DFT results

polar orthorhombic (Pca21) ZrO2 with Ca on 3.12% of the cation sites and compensating vacancies on 1.56% of the O sites, (111) film at -1% biaxial strain, one quasi-random Zr31CaO63 cell
functional: r2SCAN+rVV10
mean Born effective charge of Ca: 2.56 e
mean Born effective charge of Zr: 5.35 e
mean Born effective charge of O: -2.67 e